DFT results

crystal	space group	theory	bulk elastic modulus [GPa]	experiment
tetragonal Ca3Pt4Al7	I4/mmm	r²SCAN	76	-
triclinic Ba4Au7(BF4)F28	P1	r²SCAN	27	-
NaCaAlSi2O7	P21	r²SCAN	88	-
chalcopyrite silver gallium selenide	-	r²SCAN	58	bulk modulus = 65 GPa (chalcopyrite)